Simulation summary

r2SCAN meta-GGA run on Cs2Pb2S3 in R-3m finished: calculated band gap = 0.97 eV
HSE06 hybrid DFT run on natisite-type Li2TiGeO5 finished: calculated band gap = 5.61 eV
HSE06 hybrid DFT run on ZnInSnN3 in C222 finished: calculated band gap = 0.89 eV
r2SCAN meta-GGA run on Ca7 N10 in #12 finished: calculated band gap = 0.00 eV
HSE06 hybrid DFT run on Al1 Li1 S2 in #33 finished: calculated band gap = 5.33 eV
HSE06 hybrid DFT run on KZnSb in P213 finished: calculated band gap = 1.51 eV
DD-r2SCANH with spin-orbit coupling run on Ba1 Cl6 Sr2 in #71 finished: calculated band gap = 8.47 eV
HSE06 hybrid DFT run on inverse spinel Mg2TiO4 in Imma finished: calculated band gap = 4.36 eV
HSE06+D3 run on ordered PtI0.5Br3.5 in #1 finished: calculated band gap = 0.00 eV
HSE06 hybrid DFT run on CsPbCl3 in Imma finished: calculated band gap = 3.00 eV
HSE06 hybrid DFT run on Ag3 F2 in #193 finished: calculated band gap = 0.00 eV
r2SCAN meta-GGA run on Ba1 Ca1 Sn1 in #139 finished: calculated band gap = 0.00 eV